Computed values

With PBE, we obtain for Cu2MgTe2 (P-3m1) a net magnetic moment of 0.0 μB per atom.